Crystal & Case & Theory & Remark & Initial-state O 1s binding-energy shift (relative to its element's mean in the defect-free film) [eV] & Initial-state O 1s binding-energy shift (relative to the same atom without the defect) [eV] \\
\hline
a-InGaZnO₄ & O atom (bonded to 2 In, 1 Ga and 1 Zn; 3.87 Å from the defect) at an O vacancy holding one H (charge +1; as H on metal; the missing O was bonded to 1 In, 1 Ga and 1 Zn; nearest metals In at 1.9 Å, Ga at 2.3 Å, Zn at 2.4 Å, In at 2.8 Å and In at 3.4 Å) & r2SCAN & not checked against measurements; a learned potential made the glass; without the cell's charged background, about 0.2 eV higher per unit of positive charge; with the core hole its sign may differ & 0.44 & 0.14 \\